Simulation summary

Q: What does r²SCAN ΔSCF give for sodium replacing gallium in β-Ga2O3 (charge -2, on the Ga site with 6 O at 1.94 to 2.07 Å, atom: Ga with 6 O at 1.87 to 2.13 Å, 3.0 Å from the defect) (remark: such values missed their lab check, which had only other elements)?
A: The Ga 2p core-level shift relative to the same site in the perfect crystal is -0.96 eV, the ΔEB(Ga 2p) relative to the perfect-crystal Ga site average is -1.00 eV, the initial-state contribution to the Ga 2p core-level shift relative to the same site in the perfect crystal is -0.96 eV and the final-state relaxation contribution to the Ga 2p BE shift from the perfect-lattice value at the same site is 0.00 eV.

Task: estimate the optB88-vdW//rev-vdW-DF2 result for SiCl2CH2CHCH2(ads) → SiClCH2CHCH2(ads) + Cl(ads) on NiSi(111) with mixed Ni/Si termination (remark: the same calculation in rev-vdW-DF2 missed its lab check).
Answer: activation energy from the adsorbed reactant 0.19 eV

Task: estimate the r²SCAN with HSE06 band edges result for a substitutional hafnium atom in cubic diamond (C) (best-case growth conditions for incorporation, μ_Hf = -2.28 eV and μ_C = 0.12 eV with the elemental standard states as zero) (remark: not converged with the cell's size; not checked against measurements).
Answer: formation energy (charge +1, Fermi level at VBM) 14.82 eV, formation energy (charge 0, Fermi level at VBM) 15.55 eV, formation energy (charge -1, Fermi level at VBM) 20.48 eV and formation energy ΔEf with the Fermi level at the center of the bandgap 15.55 eV

Task: estimate the ωB97M-V//ωB97X-D3(BJ) result for the gas-phase dissociation RhMe(CO)⁺ → Rh(CO)⁺ + CH3 (remark: not checked against measurements; unsure, as CCSD(T) disagrees).
Answer: dissociation energy D_0 2.15 eV

Q: What does r²SCAN on HSE06 geometries give for a vacancy on the yttrium sublattice in cubic Y2O3 (Ia-3, no. 206) (charge -2, spin 1/2, on the Y site with 6 O at a mean 2.28 Å, about C1 symmetry, nucleus: O with 4 Y at 2.26 to 2.33 Å, 2.79 Å from the atom with the most spin) (remark: this charge is never the stable one)?
A: The nuclear quadrupole coupling constant of ¹⁷O is -1.55 MHz and the net spin within the atom's Voronoi cell is 0.059 electrons.

Q: What does r²SCAN+rVV10 give for the reaction O-Hf(C5H5)(NMe2)2* + H2O → O-Hf(C5H5)(NMe2)(OH)* + HNMe2 (co-reactant's ligand exchange; following O-H* + HfCp(NMe2)3 → O-Hf(C5H5)(NMe2)2* + HNMe2; the grafted Hf is bonded to two O of the surface) on hydroxylated monoclinic-phase HfO2 (-111), OH site density 2.3 per nm² terminal plus 2.3 per nm² bridging (surface cell area 1.31 nm²)?
A: The d(H–N) at the TS (bond formed) is 1.46 Å, the d(Hf–O) at the TS (bond formed) is 2.21 Å, the transition-state interatomic distance of the O–H bond broken in the reaction is 1.08 Å, the R(Hf-N) in the transition-state geometry, shorter of the two bonds broken is 2.33 Å, the R(Hf-N) in the transition-state geometry, longer of the two bonds broken is 2.93 Å and the lower bound on the imaginary frequency of the transition state is 265 cm-1.

Q: What does r²SCAN+rVV10 give for the reaction BH3(g) → BH2* + H* (dissociative adsorption; BH2 goes to the Ge rest atom and H to the Ge adatom) at an adatom and the nearest rest atom (bare Ge and bare Ge) on clean Ge(111)-2×2 with adatoms (1.66 nm² cell) (remark: other bonds change too)?
A: The change in activation energy on including ZPE, with the adsorbed state as the initial state is -0.06 eV, the zero-point energy correction to the transition-state energy relative to the separated reactants is 0.01 eV and the ZPE contribution to the overall reaction energy, from the separated reactants to the product is 0.03 eV.

Task: estimate the r²SCAN+rVV10 result for the reaction Si-C + H2O → Si-OH + H-C of one molecule with one Si-C bond in amorphous SiOCN with 11 at.% H (Si40O40N18C10H14 model) (in the activated complex, from one site chosen for its low-lying saddle point, scissile bond 1.98 Å, target Si with a first shell of 3 O and 1 C, leaving C with 2 H and 2 Si at 101°, 102° and 140° to the scissile bond) (remark: the glass is a bond-switching model).
Answer: imaginary frequency (rest of the glass fixed) 364 cm-1, distance of the departing carbon atom from the attacked silicon atom 2.55 Å, Si···O separation of the attacked centre and the guest molecule's O 1.79 Å, distance between the O of the molecule and the transferred H 1.03 Å and distance of the transferred hydrogen atom from the leaving carbon atom 1.69 Å

Q: What does DFT (PBEsol) give for the band of the rock of CH3 bonded to N (the 2nd highest in wavenumber of 4 such; one mode per cell) at the reacting site after the step SiMe3(NMe2) → SiMe3* + NMe2* on bare AlN(10-10) (0.9 nm² supercell) (remark: the product may have lower forms)?
A: The band position (harmonic approximation) is 1101 cm-1.

Q: What does DD-PBE0 on r²SCAN geometries give for Na_i in amorphous Si3N4 (EF = Eg/2 above the VBM) (remark: not checked against measurements; a learned potential made the glass; the guest binds to a flaw of the glass in some cells)?
A: The minimum-energy charge state q is 1 e.

Q: What does DFT (r2SCAN) give for wurtzite Al0.75Sc0.25N in which Mg replaces 6.25% of the cations and 2.08% of the N sites are left vacant for charge compensation (fully relaxed Al33Sc12Mg3N47 supercell, one special quasi-random structure)?
A: The clamped static relative permittivity perpendicular to the c axis is 9.21 and the static relative permittivity εr along c at constant strain is 12.79.

Task: estimate the optB88-vdW//rev-vdW-DF2 result for O adsorbed on the Rh(111) surface with 1.9 preadsorbed EtCp ligands per nm² (1.57 nm² surface supercell) (remark: the same calculation in rev-vdW-DF2 missed its lab check on clean surfaces).
Answer: formation energy ΔEf with respect to gaseous H2O and H2 0.20 eV

Q: What does DFT (r2SCAN) give for Pca2₁ Hf0.5Zr0.5O2 with 3.12% Ca on cation sites, compensated by vacancies on 1.56% of O sites (film orientation (001), biaxial strain -1%, alloy model: one Zr16Hf15CaO63 SQS, domain state: single, tensor axes: 1 = long axis, 3 = P direction from the fluorite reference) (remark: not checked against measurements)?
A: The elastic tensor component C44 is 88 GPa, the elastic tensor component C55 is 86 GPa and the elastic tensor component C66 is 125 GPa.

Q: What does DD-PBE0 on HSE06 geometries give for the complex formed by a vacancy on the nitrogen sublattice and carbon replacing silicon in β-Si3N4 (charge -2, spin 1/2, on the N site with 3 Si at a mean 1.74 Å, about C1 symmetry, nucleus: Si with 4 N at 1.72 to 1.77 Å, 3.05 Å from the atom with the most spin) (remark: the isotropic part lacks core polarization)?
A: The isotropic HFCC of ²⁹Si is -24.2 MHz and the A_dip(²⁹Si) (A∥ = A_iso + 2A_dip) is -2.62 MHz.

Task: estimate the ωB97X-D3(BJ) result for gaseous SiF3(OH)⁻ (doublet, anion of: trifluoro(hydroxy)silane) (remark: the ion is at best metastable).
Answer: shortest center-to-ligand Si-F distance 1.647 Å, max. central atom-ligand distance d(Si-F) 1.721 Å, R_Si–O 1.690 Å, narrowest F–Si–F angle 93 deg, largest ∠F–Si–F 167 deg and smallest F–Si–O valence angle 94 deg

Task: estimate the PBE0-D3(BJ) result for the gas-phase reaction Nb(OtBu)5 → Nb(OH)(OtBu)4 + Me2C=CH2 (remark: not checked against measurements).
Answer: ΔH(298 K) of reaction 65.0 kJ mol⁻¹ and molar reaction entropy Δ_rS_m at 298 K and 1 bar 196 J/(mol K)

Task: estimate the B2GP-PLYP-D3(BJ)//ωB97X-D3(BJ) result for SH⁻ formation from gaseous Zr(SH)4 by electron-induced ion-pair dissociation, leaving Zr(SH)3⁺ (remark: not checked against measurements).
Answer: 0 K thermochemical limit for the reaction 8.65 eV

Task: estimate the r²SCAN + defect scattering theory result for a substitutional calcium atom in W (Im-3m, no. 229) (remark: spin-orbit coupling would change it).
Answer: dρ_0/dc (c → 0) 7.49 μΩ cm per at.%

Q: What does ωB97M-V//PBE0-D3(BJ) give for the gas-phase reaction W2O2Cl8 → 2 WOCl4 (remark: not checked against measurements)?
A: The ΔH_diss(298 K) is 43.3 kJ mol⁻¹.

Task: estimate the r²SCAN+rVV10 result for Au_2 cluster on the clean α-Al2O3(0001) surface (unreacted with the surface) (remark: this method missed its lab check; the flat form isn't level).
Answer: energy of the heaped or upright form less the flat-lying form 0.36 eV

Q: What does B2GP-PLYP-D3(BJ)//ωB97X-D3(BJ) give for the H-loss channel forming CF3CH(O)CF3⁻ in DEA to gaseous (CF3)2CHOH (parent molecule: hexafluoroisopropanol) (remark: not checked against measurements)?
A: The 0 K thermochemical limit for the reaction is 1.23 eV.

Q: What does DFT (r2SCAN) give for the complex formed by magnesium replacing silicon and fluorine replacing oxygen in alpha-quartz SiO2 (P3221, no. 154) (charge state -1)?
A: The net atomic charge from Bader analysis for one O atom 3.4 Å from the center of the defect is -1.62 e, the q_Bader(Si) averaged over 2 atoms 3.5 Å from the defect center is 3.21 e, the net atomic charge from Bader analysis for one O atom 3.5 Å from the center of the defect is -1.62 e, the q_Bader(O) averaged over 2 atoms 3.8 Å from the defect center is -1.62 e, the net atomic charge from Bader analysis for one O atom 4.0 Å from the center of the defect is -1.62 e and the net atomic charge from Bader analysis for one O atom 4.3 Å from the center of the defect is -1.62 e.

Q: What does transition-state theory on PBE0-D3(BJ) on r²SCAN+rVV10 geometries give for one H2O molecule in silicon-rich hydrogenated amorphous silicon nitride (SiN:H) with 13% H (modelled as Si52N56H16) (remark: not checked against measurements; the glass is a bond-switching model; may hold only below about 10^4 Pa; for the intact gas, which may also react with the glass; may be too low, as a cell with no path isn't counted; uncertain by an order of magnitude or more; a real film may be far more permeable)?
A: The log10 of the permeability in mol/(m s Pa) (dilute gas, 25 °C, median from one cell) is -87.7.

Task: estimate the r²SCAN-D4//ωB97X-D3(BJ) result for the gas-phase dissociative ionization e⁻ + InMe2Br → InMeBr⁺ + CH3 + 2 e⁻ (remark: not checked against measurements).
Answer: 0 K thermochemical limit for the reaction 9.28 eV